Crystal, Space group, Case, Method, Remark, Result
orthorhombic HgCs2S2, "Pbam, #55", -, HSE06, -, calculated least direct gap 3.34 eV; calculated band gap with spin-orbit coupling 3.29 eV
cubic Al3Cr3C, "Fd-3m, #227", -, PBEsol, the magnetic order is undecided, largest atomic moment 0.23 μB; magnetisation 0.00 T; size of the spin polarisation at Fermi level 0.00 %; lead of parallel spins over the best other order -1 meV per magnetic atom
trigonal AlCoFe18Mo4Lu12, "P-3m1, #164", -, r2SCAN, -, magnetic moment 0.00 μB/atom
NiGaTe2, I-42d, -, r²SCAN+rVV10, -, volume 25.7 Å³/atom
tetragonal Pt3Ni2, "I4/mmm, #139", -, r2SCAN, -, volume 13.6 Å³/atom
monoclinic MoLu2O5, "C2/m, #12", -, r2SCAN, -, formation energy -3.20 eV/atom
orthorhombic GaCuMn6N2, "Amm2, #38", -, r2SCAN, -, bulk modulus 99 GPa
Ti4Fe3Rh4Sn4, P-43m, "double counting: fixed, bands: r2scan, kelvin: 600", "r²SCAN+DMFT at 600 K with a fixed double counting, paramagnetic", -, paramagnet's gap by DMFT 0.0 eV; paramagnet's largest lasting local moment along one axis by DMFT 1.08 μB; largest instantaneous local moment along one axis by DMFT 1.91 μB
triclinic Ir2ScAgO6, "P-1, #2", -, r2SCAN, -, formation energy -1.54 eV/atom
orthorhombic Ta2HfMgN4, "Pmma, #51", -, r2SCAN, -, magnetic moment 0.00 μB/atom
hexagonal boron monoselenide, "P63/mmc, #194", non-spin-polarized, r²SCAN+rVV10, -, volume 16.2 Å³/atom
triclinic AlZnPO, "P1, #1", -, r²SCAN+rVV10, -, density 3.80 g/cm³; energy above competing phases 110 meV/atom; cohesive energy 4.48 eV/atom
rhombohedral RhCu2O2F, "R-3m, #166", -, r2SCAN, -, density 6.18 g/cm³; energy above competing phases 88 meV/atom; cohesive energy 4.20 eV/atom
KFe4Sb12, Im-3, -, r2SCAN, -, volume 23.3 Å³/atom
TiGe2N4, Imma, -, r2SCAN, -, volume 10.2 Å³/atom
hexagonal BiPtNa, "P63/mmc, #194", -, LDA, -, density 11.76 g/cm³; energy above competing phases 12 meV/atom; states at Fermi level 0.35 per eV per atom
orthorhombic SnInNb, "Fddd, #70", -, r2SCAN, -, formation energy -0.05 eV/atom
monoclinic Ga4Pd7Co, "Pm, #6", -, r2SCAN, -, bulk modulus 162 GPa
monoclinic Sc2GeSb2S8, "C2/m, #12", -, HSE06+D3, -, formation energy -0.96 eV/atom
rhombohedral Ru2Ca7O12, "R32, #155", -, HSE06, -, calculated least direct gap 2.92 eV; density 4.09 g/cm³; energy above competing phases 2 meV/atom
Mg2O(CN2), C2/m, -, r²SCAN+rVV10, -, volume 10.1 Å³/atom
orthorhombic GeMoO4, "Amm2, #38", -, r2SCAN, -, formation energy -1.79 eV/atom
tetragonal PbNi2Gd3, "I4cm, #108", -, r2SCAN, the magnetic order is undecided, largest atomic moment 7.33 μB; magnetisation 0.00 T; size of the spin polarisation at Fermi level 0.00 %; lead of parallel spins over the best other order -2 meV per magnetic atom
triclinic Ag3MnNO3F6, "P1, #1", -, r2SCAN, -, formation energy -1.44 eV/atom